| Formula | Symmetry | Theory | Remark | ω_max(Γ) [1/cm] |
|---|---|---|---|---|
| Ti2ZrC3 | I4/mmm | PET-OMAD-S (machine-learned potential) | without LO-TO splitting | 675 |